First-principles data

We ran mBEEF on RbLiZnO$_{2}$ (space group I$\bar{4}$m2, no. 119) (remark: doubtful: it includes the strain energy of another functional's geometry) and found that its ΔH$_{f}$ is -1.71 eV per atom.
We ran AM05 on MgAuZn$_{2}$ (space group I$\bar{4}$m2, no. 119) and found that its ΔH$_{f}$ is -0.23 eV per atom.
We ran PBEsol on TaNb$_{3}$Ru$_{4}$ (space group P4/mmm, no. 123) and found that its ΔH$_{f}$ is -0.22 eV per atom.
We ran r2SCAN+rVV10+SOC on hafnium lead carbide MAX phase (remark: doubtful: it includes the strain energy of another functional's geometry) and found that its ΔH$_{f}$ is -0.78 eV per atom.
When NiAuSn$_{3}$ (space group P2$_{1}$/c, no. 14) is calculated with PBEsol, the ΔH$_{f}$ is -0.17 eV per atom.
We ran LDA on RbKSe$_{5}$ (space group Cm, no. 8) (remark: doubtful: it includes the strain energy of another functional's geometry) and found that its ΔH$_{f}$ is -0.63 eV per atom.
When NbRhP (space group Pnma, no. 62) is calculated with PET-MAD-S 1.6 (machine-learned potential), the ΔH$_{f}$ is -0.98 eV per atom.
We ran HSE06 on Al$_{4}$P$_{2}$AsSb (space group P3m1, no. 156) and found that its ΔH$_{f}$ is -0.53 eV per atom.
We ran optPBE-vdW on Mg$_{5}$Cu$_{4}$Zn (space group P4/mmm, no. 123) (remark: doubtful: it includes the strain energy of another functional's geometry) and found that its ΔH$_{f}$ is -0.12 eV per atom.
When Ta$_{5}$Nb$_{3}$N$_{6}$ (space group C2/m, no. 12) is calculated with HSE06, the ΔH$_{f}$ is -1.05 eV per atom.
When Sc$_{2}$ZrN$_{3}$ (space group Immm, no. 71) is calculated with PBEsol, the ΔH$_{f}$ is -2.08 eV per atom.
When SrPt$_{2}$In$_{3}$ (space group Cmcm, no. 63) is calculated with PBEsol, the ΔH$_{f}$ is -0.57 eV per atom.
We ran HSE06 on Cr$_{3}$MnO$_{8}$ (space group Cm, no. 8) and found that its ΔH$_{f}$ is -1.72 eV per atom.
When CdAl$_{4}$SbP$_{3}$Se (space group Pm, no. 6) is calculated with PET-OMAD-S (machine-learned potential), the ΔH$_{f}$ is -0.44 eV per atom.
We ran r2SCAN on Y$_{2}$ScZr$_{3}$N$_{6}$ (space group C2/m, no. 12) and found that its ΔH$_{f}$ is -2.01 eV per atom.
We ran LDA on Mg2Ag3In (space group Cmmm) (remark: doubtful: it includes the strain energy of another functional's geometry) and found that its ΔH$_{f}$ is -0.20 eV per atom.